[r2SCAN+rVV10] In5Te3 in Cmcm: total magnetic moment per atom = 0.00 Bohr magnetons per atom
[r2SCAN+rVV10] tetragonal Ca4SiAs in #123: total magnetic moment per atom = 0.00 Bohr magnetons per atom
[r²SCAN] hexagonal La2NiP2 in #194: total magnetic moment per atom = 0.00 Bohr magnetons per atom
[r2SCAN+rVV10] tetragonal SrY2O2 in #139 (remark: the magnetic order is undecided): total magnetic moment per atom = 0.04 Bohr magnetons per atom
[r²SCAN] hexagonal Mg2IrIn in #194: total magnetic moment per atom = 0.00 Bohr magnetons per atom
[HSE] LaWN3 in R3c: total magnetic moment per atom = 0.00 Bohr magnetons per atom
[r²SCAN] monoclinic Sc4Te5Se in #12: total magnetic moment per atom = 0.00 Bohr magnetons per atom
[r2SCAN+rVV10] rhombohedral SnGe7Te8 in #160: total magnetic moment per atom = 0.00 Bohr magnetons per atom